Calculated properties

1. hexagonal HfN [P6₃/mmc, #194]: DFT-PBEsol DOS within ~0.4 eV of E_F 0.245 states/eV per atom
2. tetragonal ZrIr₂In [P4/mmm, #123], neutral Ir-on-In antisite defect (Ir_In), 32-atom host supercell: r2SCAN+SOC DOS within ~0.4 eV of E_F 0.342 states/eV per atom
3. monoclinic TaW₃S₄Se₄ [Cm, #8], substitutional As on the Se site (As_Se) (site 4 of 4), sublattice concentration 1/8: rVV10 DOS within ~0.4 eV of E_F 0.318 states/eV per atom
4. hexagonal Y₅Ge₃ [P6₃/mcm, #193], substitutional Al on the Ge site (Al_Ge), sublattice concentration 1/12: DFT-HSE06 DOS within ~0.4 eV of E_F 0.413 states/eV per atom